DFT results

Task: estimate the r2SCAN on r2SCAN+rVV10 geometries result for a surface Ru atom (bonded to 9 Ru, and to C of the adsorbate; level with the adsorbate-free surface's top heavy atom; one of 3 alike) beside the adsorbed product of the step NMe2* → NMe* + CH3* (earlier: NMe2 is adsorbed alone) on Ru(0001) (clean surface) (adsorbate coverage of 0.99 per nm²) (remark: the product may have lower forms).
Answer: ground-state Bader charge of Ru 0.06 e, Bader atomic charge q(Ru) in the core-hole final state, hole charge counted -0.22 e and difference between the highest and lowest initial-state Ru 3d5/2 shifts of like atoms 0.08 eV